Crystal  System  Theory  Remark  Result
amorphous SiO₂ carrying 2.1 O-bound trimethylsilyl groups and 2.1 OH on each square nanometer  etch step (*O)3Si(OSi(CH3)3) + HF(g) + NH3(g) → (*O)2SiF(OSi(CH3)3) + *OH + NH3(g) (HF breaking the Si-O back bond, with NH3 as the proton's relay), at the Si that starts bonded to O at 1.59, O at 1.61, O at 1.65 and O at 1.65 Å, whose 1.61 Å bond breaks, 1.45 nm² cell  rev-vdW-DF2//r²SCAN+rVV10  not checked against measurements; one patch of a glass that a learned potential made; one site of one small amorphous model  coadsorption energy E_coads of both reactant molecules (negative = bound) -1.45 eV; E(separated products) − E(separated reactants) -0.14 eV; ΔE_rxn (separated reactants → separated products, best site found) -1.42 eV; E(adsorbed products) − E(separated reactants) -0.78 eV
β-Si₃N₄(0001) passivated by 6.0 NH₂ and 6.0 NH per nm²  etch step (*N)2SiF2 + HF(g) + HF(g) → (*N)SiF3 + *NH + HF(g) (HF breaking the Si-N back bond, with a second HF as the proton's relay; once the site has reacted with 1 HF; the site also has a dative bond to *NH2), 1.50 nm² cell  ωB97M-V//r²SCAN+rVV10  not checked against measurements; a proton is already shared or passed in the adsorbed state  coadsorption energy of the two molecules before reaction (negative = bound) -1.45 eV